First-principles data

We ran DFT-r2SCAN on the (001) face of Mo6Fe11C5 (C2/m, monoclinic) and found that its work function is 4.15 eV. When the (11-22) surface of HfBe2 (P6/mmm) is calculated with DFT-r2SCAN, the work function is 3.95 eV. We ran DFT-r2SCAN on the (111) face of tetragonal Nb5Ge3 and found that its work function is 4.18 eV. We ran DFT-r2SCAN on the (100) face of SrPtCd (Pnma, orthorhombic) and found that its work function is 2.49 eV.